[HSE06-D3(BJ)//r2SCAN+rVV10] Si(111), with one H on each top Si atom, etch step (*Si)GeBr3 + H2O(g) → *SiH + GeBr3(OH)(g) (H2O breaking the last Ge-Si back bond), 1.15 nm² cell (remark: not checked against measurements): energy change on adsorption of the intact reactant (negative if bound) = -0.24 eV, reaction energy from separated reactants to separated products = 0.93 eV, ΔE_rxn from isolated reactants to adsorbed products (before desorption) = 0.43 eV, desorption energy E_des of the volatile product = 0.50 eV
[ωB97M-V//r2SCAN+rVV10 with a CCSD(T) cluster correction] α-cristobalite SiO₂(101), θ(F) = 4.9 nm⁻², ligand transfer F* + GeCl4 → Cl* + GeFCl3, which hands Cl to a top Si atom (originally bonded to 3 O and 1 F), 1.63 nm² cell (remark: not checked against measurements): energy of adsorption before the reaction step (negative if bound) = -0.38 eV, reaction energy from the separated reactants to the separated products = 0.65 eV, energy of reaction from the isolated reactants to the adsorbed products, without desorption = 0.37 eV, desorption energy of the product molecule = 0.28 eV
[RPBE//r2SCAN+rVV10] bare RuAl(110), etch step CHF3(g) → CHF2 (on 2 Ru) + F (on 1 Al and 1 Ru) (CHF3 breaking its C-F bond), 1.00 nm² cell (remark: not checked against measurements; its electronic state is in doubt; r2SCAN+rVV10's magnetism here may be an artefact): energy of adsorption before the reaction step (negative if bound) = 0.11 eV, product energy with respect to the separated reactants = -0.15 eV
[rev-vdW-DF2//r2SCAN+rVV10] surface-fluorinated α-Al₂O₃(0001), 15.3 F nm⁻², ligand transfer F* + Al(CH3)3 → CH3* + AlF(CH3)2, which hands CH3 to a top Al atom (originally bonded to 3 O and 3 F), 1.37 nm² cell (remark: not checked against measurements): energy of adsorption before the reaction step (negative if bound) = -0.34 eV, reaction energy from the separated reactants to the separated products, in the surface's lowest form found = 0.76 eV
[RPBE//r2SCAN+rVV10] Pt(111), with a quarter layer of O in fcc hollows (2×2), reaction Ru(dmbd)(CO)3 → Ru(dmbd)(CO)2* + CO* (dissociative adsorption; dmbd = 2,3-dimethylbutadiene), 1.07 nm² cell (remark: not checked against measurements): energy of adsorption before reaction, with negative values for bound states = 0.91 eV, E_rxn (product vs. separated reactants) = 0.71 eV
[RPBE//r2SCAN+rVV10] H-passivated Si(001)-(2×1) with one C atom immediately below the reaction site, reaction Ge2H6(g) + H* → GeH3* + GeH4(g) (exchange with a surface group; the molecule's Ge atom gives one of its own H atoms to the leaving group, and takes the surface's) at a surface Si atom, 2.36 nm² cell (remark: not checked against measurements): energy of adsorption before reaction, with negative values for bound states = 0.37 eV, reaction energy from separated reactants to separated products = 0.17 eV, energy of reaction from isolated reactants to adsorbed products, before any product desorbs = 0.30 eV, desorption energy E_des (gaseous product) = -0.13 eV
[HSE06-D3(BJ)//r2SCAN+rVV10 with a ωB97M-V cluster correction] Si₀.₅Ge₀.₅(100) with each Si–Ge dimer capped by OH at Si and H at Ge, alternating sides along the row, etch step (*Ge)2(*GeH)Si(OH) + HBr(g) → (*Ge)2(*GeH)SiBr + H2O(g) (HBr replacing OH), at the Si that starts bonded to O at 1.66, Ge at 2.39, Ge at 2.39 and Ge at 2.46 Å, whose 1.66 Å bond breaks, 1.22 nm² cell (remark: not checked against measurements; one random arrangement of the alloy): energy change on adsorption of the intact reactant (negative if bound) = -0.39 eV, reaction energy from separated reactants to separated products = -0.32 eV, ΔE_rxn from isolated reactants to adsorbed products (before desorption) = -0.72 eV, desorption energy E_des of the volatile product = 0.40 eV
[r2SCAN+rVV10] otherwise hydrogen-covered GaN(0001) surface, reaction Mg(C5H5)2(g) + NH2* → NH(MgC5H5)* + C5H6(g) (exchange with a surface group; the two bonds swap partners) at a surface Ga atom, H on three top atoms in four, a neighbouring Ga bears H, 1.05 nm² cell (remark: not checked against measurements; the surface rearranged as it relaxed): energy of adsorption before reaction, with negative values for bound states = -1.36 eV, reaction energy from separated reactants to separated products = 0.25 eV, energy of reaction from isolated reactants to adsorbed products, before any product desorbs = -0.26 eV, desorption energy E_des (gaseous product) = 0.51 eV
[RPBE//r2SCAN+rVV10] amorphous HfF₄ (a-HfF₄), ligand transfer F* + SiHCl(CH3)2 → Cl* + SiHF(CH3)2, which hands Cl to a top Hf atom (originally bonded to 6 F), 1.39 nm² cell (remark: not checked against measurements; one site of one small amorphous model): energy of adsorption before the reaction step (negative if bound) = 0.17 eV, reaction energy from the separated reactants to the separated products = 0.00 eV, energy of reaction from the isolated reactants to the adsorbed products, without desorption = 0.24 eV, desorption energy of the product molecule = -0.24 eV
[RPBE//r2SCAN+rVV10] clean monoclinic ZrO₂(1̄11) surface, etch step CH3Cl(g) → CH3 (on 1 O) + Cl (on 1 Zr) (CH3Cl breaking its C-Cl bond), 1.33 nm² cell (remark: not checked against measurements): energy of adsorption before the reaction step (negative if bound) = 0.09 eV, product energy with respect to the separated reactants = -0.59 eV
[HSE06-D3(BJ)//r2SCAN+rVV10] adsorbate-free Si₀.₇₅Ge₀.₂₅(001)-(2×1) with its in-plane lattice constrained to that of Si (−1.0%), reaction AsH3(g) → AsH2* + H* (dissociative adsorption) at the two atoms of one dimer (bare Si and bare Si), 2.36 nm² cell (remark: not checked against measurements; one random arrangement of the alloy): energy of adsorption before reaction, with negative values for bound states = -1.19 eV, E_rxn (product vs. separated reactants) = -2.52 eV
[HSE06-D3(BJ)//r2SCAN+rVV10] β-Si₃N₄(101̄0) with mixed NH₂ (4.5 per nm²) and NH (4.5 per nm²) termination, reaction NH2* + H2S → SH* + NH3 (surface group's replacement), 1.32 nm² cell (remark: not checked against measurements): energy of adsorption before reaction, with negative values for bound states = -0.52 eV, reaction energy from separated reactants to separated products = 0.09 eV, reaction energy from separated reactants to separated products, best site found = -0.03 eV, energy of reaction from isolated reactants to adsorbed products, before any product desorbs = -0.34 eV, desorption energy E_des (gaseous product) = 0.43 eV
[rev-vdW-DF2//r2SCAN+rVV10] clean β2(2×4) reconstruction of GaAs(001), reaction CBr4(g) → CBr3* + Br* (dissociative adsorption; CBr3 goes to the As atom and Br to the Ga atom) at a threefold atom at the trench's edge and the dimer atom that it bears (bare Ga and bare As), 2.55 nm² cell (remark: not checked against measurements): energy of adsorption before reaction, with negative values for bound states = -0.70 eV, E_rxn (product vs. separated reactants) = -2.23 eV
[HSE06-D3(BJ)//r2SCAN+rVV10] clean (001) surface of anatase TiO₂, etch step CH3Cl(g) → CH3 (on 1 O) + Cl (on 1 Ti) (CH3Cl breaking its C-Cl bond), 1.28 nm² cell (remark: not checked against measurements): energy of adsorption before the reaction step (negative if bound) = -0.63 eV, product energy with respect to the separated reactants = -1.65 eV
[ωB97M-V//r2SCAN+rVV10] SnF₄(001) slab, ligand transfer F* + SiHCl(CH3)2 → Cl* + SiHF(CH3)2, which hands Cl to a top Sn atom (originally bonded to 6 F), 1.65 nm² cell (remark: not checked against measurements): energy of adsorption before the reaction step (negative if bound) = -0.42 eV, reaction energy from the separated reactants to the separated products = -0.74 eV, energy of reaction from the isolated reactants to the adsorbed products, without desorption = -1.28 eV, desorption energy of the product molecule = 0.54 eV
[r2SCAN+rVV10] W(110), with half a layer of O in threefold hollows (2×1), etch step HF(g) → F (on 1 W) + H (on 1 O) (HF splitting its H-F bond, starting over W and O), 1.13 nm² cell (remark: not checked against measurements): energy of adsorption before the reaction step (negative if bound) = -0.43 eV, product energy with respect to the separated reactants = -0.76 eV
[rev-vdW-DF2//r2SCAN+rVV10] 2×1-reconstructed clean Ge(001), reaction Si3H8(g) → Si2H5* + SiH3* (dissociative adsorption; the two halves go to facing atoms of two dimer rows) at whichever two nearby dimer atoms give the lowest path (bare Ge and bare Ge), 2.56 nm² cell (remark: not checked against measurements): energy of adsorption before reaction, with negative values for bound states = -0.61 eV, E_rxn (product vs. separated reactants) = -1.32 eV, E_rxn at the most stable site found (product vs. separated reactants) = -1.77 eV
[r2SCAN+rVV10] hydroxylated monoclinic HfO₂(1̄11) with 2.3 terminal and 2.3 bridging OH/nm², reaction O-H* + HfCp(NMe2)3 → O-Hf(C5H5)(NMe2)2* + HNMe2 (first ligand exchange), 1.31 nm² cell (remark: not checked against measurements): energy of adsorption before reaction, with negative values for bound states = -1.33 eV, reaction energy from separated reactants to separated products, best site found = -3.12 eV
[ωB97M-V//r2SCAN+rVV10] clean monoclinic WO₃(001) surface, etch step HCl(g) → Cl (on 1 W) + H (on 1 O) (HCl splitting its H-Cl bond, starting over W and O), 1.08 nm² cell (remark: not checked against measurements): energy of adsorption before the reaction step (negative if bound) = -0.53 eV, product energy with respect to the separated reactants = -0.44 eV
[RPBE//r2SCAN+rVV10] six-coordinate site of α-AlF₃(011̄2), ligand transfer F* + Al(CH3)3 → CH3* + AlF(CH3)2, which hands CH3 to a top Al atom (originally bonded to 6 F), 1.92 nm² cell (remark: not checked against measurements): energy of adsorption before the reaction step (negative if bound) = -0.61 eV, reaction energy from the separated reactants to the separated products = 0.00 eV, energy of reaction from the isolated reactants to the adsorbed products, without desorption = -0.85 eV, desorption energy of the product molecule = 0.85 eV
[RPBE//r2SCAN+rVV10] hydroxylated (010) surface of β-Ga₂O₃ with terminal and bridging OH densities of 5.8 and 5.8 nm⁻², respectively, reaction O-H* + ZnMe2 → O-ZnMe* + CH4 (first ligand exchange), 1.37 nm² cell (remark: not checked against measurements): energy of adsorption before reaction, with negative values for bound states = 0.26 eV, reaction energy from separated reactants to separated products = -1.32 eV, energy of reaction from isolated reactants to adsorbed products, before any product desorbs = -1.17 eV, desorption energy E_des (gaseous product) = -0.14 eV
[rev-vdW-DF2//r2SCAN+rVV10] clean 2×1-reconstructed Si(001) surface with one P atom at the nearest like surface site to which the reaction site is not bonded, reaction PH3(g) → PH2* + H* (dissociative adsorption) at the two atoms of one dimer (bare Si and bare Si), 2.36 nm² cell (remark: not checked against measurements; the adsorbed state is at another site): energy of adsorption before reaction, with negative values for bound states = -1.15 eV